{"compound": "YSi2", "space_group": "P6/mmm", "method": "PBEsol", "heat of formation [eV atom⁻¹]": -0.62}
{"compound": "CuBSeS", "space_group": "I212121", "system": "1 + 1 superlattice", "method": "GW (G₀W₀@r2SCAN)", "strong-absorption onset (α = 10 μm⁻¹) [eV]": 3.292, "reflectance (589 nm) [%]": 25.68, "RI at 589 nm": 3.054, "k at 589 nm": 0.000, "RI at 193 nm": 2.455, "k at 193 nm": 1.136}
{"compound": "Hg5ZnSe2Te4", "space_group": "P3m1", "method": "vdW-DF3-opt2", "heat of formation [eV atom⁻¹]": -0.14}
{"compound": "trigonal ordered CuAl0.5Ga0.5O2", "space_group": "P-3m1", "system": "m/n superlattice, m = 1, n = 1", "method": "MACE-MPA-0 (machine-learned potential)", "volume [Å³ per atom]": 10.9}